Simulation summary

| Crystal | Space group | Case | Theory | Remark | Result |
|---|---|---|---|---|---|
| α-cristobalite SiO₂(101) surface with 4.9 single silanol groups per nm² | - | C atom (in C2H6NSi; bonded to 2 H, N and Si) of the adsorbed product of the step O-SiH(NMe2)2* → O-SiH(NMeCH2)* + HNMe2 (earlier: SiH(NMe2)3 binds at O-H and loses NMe2 as HNMe2), adsorbed at a surface density of 0.61 × 10¹⁴ per cm² | r2SCAN ΔSCF on r2SCAN+rVV10 geometries | not checked against measurements; the product may have lower forms | C 1s binding energy shift with respect to C bound to 3 H and one N in gaseous tris(dimethylamino)silane -0.41 eV; initial-state component of the C 1s chemical shift with respect to C with one N and 3 H neighbours in tris(dimethylamino)silane vapour 0.72 eV; final-state (screening) part of the C 1s shift (relative to C bonded to 3 H and N in gaseous SiH(NMe2)3) -1.13 eV |
| the Σ11 (554)/(-1-18)[1-10] asymmetric tilt grain boundary in bcc Nb | - | - | PBEsol | the same calculation in r2SCAN missed its lab check | γGB 1.324 J/m2 |
| niobium–lutetium neutral-atom pair in isolation | - | lowest-energy spin-unrestricted solution found | scalar-relativistic Hartree-Fock | unlike r2SCAN's | number of unpaired electrons (nα − nβ) at r = 1.4 Å 2; number of unpaired electrons (nα − nβ) at r = 1.5 Å 2; number of unpaired electrons (nα − nβ) at r = 1.6 Å 2; number of unpaired electrons (nα − nβ) at r = 1.8 Å 2; number of unpaired electrons (nα − nβ) at r = 2 Å 6; number of unpaired electrons (nα − nβ) at r = 2.2 Å 6 |
| bare Rh(111) | - | C atom (bonded to O and Co, and to Rh of the surface; one of 2 alike) of intact adsorbed dicobalt hexacarbonyl tert-butylacetylene, coverage 1.01 per nm² | PBEsol ΔSCF on r2SCAN+rVV10 geometries | not checked against measurements; at best metastable, as a reacted form is lower | core-level C 1s binding-energy shift (relative to C bonded to O and Co in gaseous CCTBA, after adding the adsorbate-free surface's work function) -2.22 eV |
| the reaction Ir(MeCp)(cod)* → Ir(cod)* + (MeCp)* on Ir(111) precovered with 0.6 (MeCp) per nm² | - | 1.61 nm² cell, cod: 1,5-cyclooctadiene | RPBE//rev-vdW-DF2 | any barrier to entering the layer is left out; the saddle is mainly another motion than the bond's breaking | apparent activation barrier, referenced to the gas-phase reactant 2.25 eV |
| gaseous Ti(NH3) | - | name: amminetitanium | ωB97X-D3(BJ) | - | d(Ti–N) 2.306 angstrom |
| LuNi₂Ge₂ | I4/mmm | single-crystalline, (111) top surface, I ∥ [11̄0], specularity parameter p = 0 at all surfaces | r2SCAN + a Boltzmann size-effect model | not checked against measurements; its bulk resistivity comes from a calculation that missed its lab check | ρ(295 K) of a square wire, w = h = 5 nm 55.4 μΩ cm; ρ(295 K) of a square wire, w = h = 10 nm 43.2 μΩ cm; ρ(295 K) of a square wire, w = h = 20 nm 36.7 μΩ cm |
| gas-phase reaction TiCl3(NEt2) → TiHCl3 + EtN=CHMe | - | - | ωB97M(2)//PBE0-D3(BJ) | not checked against measurements; the saddle lies below the separated products | enthalpy of activation at 298 K (one step) 201.5 kJ mol⁻¹ |
| a free-standing (111) film of 5 cation layers cut from polar orthorhombic (Pca21) ZrO2 | - | polar axis c, with 1 × (O replaced by 2 Cl) on each face per 46 Å² cell | PBEsol on r2SCAN+rVV10 geometries | not checked against measurements; it may have no barrier to the lower form; only metastable | vacuum level offset ΔE_vac (positive polar face minus negative polar face) -1.45 eV |
| amorphous In-Ga-Zn oxide (In:Ga:Zn = 4:2:3) | - | O atom (bonded to 2 In and 1 Ga; 2.88 Å from the defect) at an O vacancy holding one H (charge -1; as H on metal; the missing O was bonded to 3 In; nearest metals In at 1.4 Å, In at 2.1 Å, In at 2.3 Å, Zn at 2.9 Å and Zn at 3.3 Å) | r²SCAN | such values missed their lab check; a learned potential made the glass; it may ionize in a larger cell; metals trap two of the electrons, and in HSE06 such forms are almost never as stable as charge +1 | C_Q(¹⁷O) 3.29 MHz; quadrupole asymmetry parameter η 0.69 |
| Si(100)-(2×1) with F-saturated dimers (1 F on each dimer Si) | - | one impact of a neutral 5 eV Cl atom, incident along the normal, on a line that passes 1.31 Å from Si 2.5 Å below the top and 0.63 Å from Si 3.9 Å below the top, slab at 0 K | r2SCAN molecular dynamics | one trajectory, not a mean | max. Cl depth relative to the highest host atom (positive below, negative above) 1.27 angstrom; distance of closest approach between the projectile and any F atom 2.25 angstrom; distance of closest approach between the projectile and any Si atom 2.06 angstrom |
| [WO(HO₂)(O₂)₂(H₂O)]⁻(aq) | - | distorted pentagonal bipyramidal, singlet, ligand bound by 5 O, protonated at O; ligand, in any protonation state: peroxide | B3LYP-D4/C-PCM with no outer waters | a structure keeps a stray imaginary mode | minimum bond distance r(W–O_lig) 1.955 angstrom; longest bond length from W to the ligand's O 2.004 Å; d(W–O_oxo) 1.721 angstrom; r(W–O_water) 2.471 angstrom |
| amorphous gallium zinc oxide with an atomic Ga:Zn ratio of 5:1 | - | O vacancy holding one H (charge 0; as H on metal; the missing O was bonded to 3 Ga; nearest metals Ga at 1.6 Å, Ga at 1.8 Å, Ga at 2.3 Å, Ga at 3.4 Å and Ga at 3.5 Å) | HSE06 on r2SCAN geometries | not checked against measurements; a learned potential made the glass; this form is never the stable one in HSE06 | rms EPR linewidth ΔB_rms (whole pattern, In, Ga and H hyperfine structure) 162.6 mT; residual In, Ga and H hyperfine-induced ESR width without the dominant nucleus (SD of the full spectrum about its centre) 9.1 mT; spin participation number divided by the number of atoms in the cell (N ≈ 170) 0.019 |
| W₂NiB₂ | Immm | relaxed using the r2SCAN functional, a the shortest axis and c the longest | HSE06 + Boltzmann transport with a constant mean free path | not checked against measurements | orbital magnetoresistance with the field perpendicular to the current (three-axis average, field × mean free path = 100 T nm) 3.8 %; orbital magnetoresistance with the field perpendicular to the current (three-axis average, field × mean free path = 1000 T nm) 87 %; ordinary (orbital) longitudinal magnetoresistance averaged over three axes at a field–mean-free-path product of 100 T nm 1.8 %; ordinary (orbital) longitudinal magnetoresistance averaged over three axes at a field–mean-free-path product of 1000 T nm 30 % |
| single aluminum adatom on the aluminum-terminated (111) face of CsCl-structured RhAl | - | most stable bulk-truncated termination | PBEsol + transition-state theory with r2SCAN vibrations | the same calculation in r2SCAN missed its lab check on pure metals' adatoms; this ideal face wouldn't be stable in equilibrium | log10 of the defect diffusion coefficient in cm²/s at 300 °C -9.7 |
| V2N | P-31m | W migration by the interstitial mechanism | HSE06 on r2SCAN geometries | not checked against measurements; a lower path may be missing; a hybrid on so coarse a k-mesh is unreliable in a metal | activation energy for migration within the (001) plane 2.23 eV |
| Si–O bond cleavage in Si(OSiH₃)₃-OH (a cluster model of SiO₂) by H₂O₂ in aqueous solution with the reagent's O–O bond left intact | - | associative pathway, 3 additional explicit waters, etchant concentration 1 mol/L | LC-ωPBE-D3(BJ)/SMD//B3LYP-D4 | this method missed its lab check | Gibbs energy of activation at 25 °C taken as the largest increase from the reactants or any preceding minimum 86.9 kJ mol⁻¹; per-bond log10 TST rate (rate in s⁻¹) for 1 M etchant at T = 25 °C -2.4 |
| TiN (100), bare | - | reaction [C4H10N]* + Ru(tmm)(CO)3 → [C4H10N]Ru(tmm)(CO)2* + CO (Ru(tmm)(CO)3 = tricarbonyl(trimethylenemethane)ruthenium) at a full inhibitor layer of butylamine (bound by BuNH2 → C4H10N* + ½ H2; 5.6 per nm²), less one molecule per cell,, A = 1.78 nm² per cell | optB88-vdW//r2SCAN+rVV10 | not checked against measurements | ΔE, separated reactants → adsorbed products 1.26 eV |
| the reaction SiClF* → SiCl* + F* on Si-terminated C54-TiSi2(111) precovered with 17.6 Si per nm² | - | 1.36 nm² cell | r2SCAN+rVV10//rev-vdW-DF2 | not checked against measurements; the surface itself rearranges; the layer rearranges into a lower form than its reference; an adsorbed state may be short-lived; the layer has a lower arrangement that the search missed; the search may have missed a lower arrangement of the layer | surface reaction energy ΔE, each adsorbate in its own cell 0.27 eV |
| cubic Y2O3 | Ia-3 | interstitial Ag | DD-RSH-CAM | - | shortest Ag–O bond length, q = +3 2.20 angstrom; shortest Ag–O bond length, q = +2 2.20 angstrom; shortest Ag–O bond length, q = +1 2.37 angstrom |
| CO loss from cyclo[C(CC)CHCHC(CO)CHCH]* on Ru(101̄1) to give cyclo[C(CC)CHCHCCHCH]* and CO* | - | - | RPBE//rev-vdW-DF2 | not checked against measurements | surface reaction energy ΔE, each adsorbate in its own cell -0.16 eV |
| hcp Co | P63/mmc | Sn on Co's site next to a vacancy of Co, in the lowest form on its migration path | RPBE | a rival form or path lies close; this method missed its lab check | lowest eigenvalue of the elastic dipole tensor (positive for lattice expansion) 3.4 eV; intermediate principal elastic dipole component (sign convention: positive = expansive) 8.9 eV; largest principal value of the elastic dipole tensor (positive for lattice expansion) 8.9 eV |
| reaction SiI* + H* → HI* + Si* on Si-terminated ZrSi2(021) (axes c < a < b) | - | - | r2SCAN+rVV10//rev-vdW-DF2 | the same calculation in rev-vdW-DF2 missed its lab check; a lower path, on which other bonds change too, may exist; only an estimate, as no saddle converged | Ea relative to separately adsorbed reactants 1.79 eV |
| otherwise clean Ge0.875Sn0.125(001)-2×1, strained to the lattice of Ge (−1.9%) | - | reaction H* + H* → H2(g) (recombinative desorption) at neighbouring atoms of two dimers in one row (Ge-H and Ge-H), 2.56 nm² cell | rev-vdW-DF2//r2SCAN+rVV10 | not checked against measurements; a state with two lone dangling bonds may have a lower, spin-polarized form; one random arrangement of the alloy | energy of reaction to the separated products 0.68 eV; energy change of reaction up to the adsorbed products 0.62 eV; E_des (product) 0.06 eV |